Computed values

Hf6CN5 [R-3, no. 148], phosphorus incorporated on the nitrogen sublattice (PN) (site 1 of 3), 1 in every 20 substituted / PBEsol / ΔE_sub: 3.24 eV
SrScAgTe3 [P21/m, no. 11], copper incorporated on the silver sublattice (CuAg), 1 in every 4 substituted / PBEsol / ΔE_sub: 0.15 eV
IrRhGe4 [I41/amd] / HSE06 / electronic DOS in a window of about ±0.4 eV centered on the Fermi energy: 0.325 states/eV per atom
Cd2SnSiP4 [I-4, no. 82] / SevenNet-l3i5 (machine-learned potential) / average volume per atom: 23.9 Å^3/atom
Cr4VTe8 [P-3m1, no. 164] / PBEsol+DMFT / largest long-lived d-shell local moment in the paramagnetic state: 3.194 μ_B / maximum equal-time d-shell moment: 3.440 μ_B
TiAu2Sn [P4/mmm, no. 123], neutral vacant titanium site (VTi), 32-atom cell, μi = μi(pure element) / PET-OMat-S (machine-learned potential) / energy of formation: 0.90 eV
GaAl3N2As2 [Pm], neutral Al-on-Ga antisite, 32-atom cell / OFR2 / electronic DOS in a window of about ±0.4 eV centered on the Fermi energy: 0.041 states/eV per atom
Ge5SSe3Te [R3m], (11-20) surface, 7.9 Å film / LDA / CBM depth below vacuum: 4.27 eV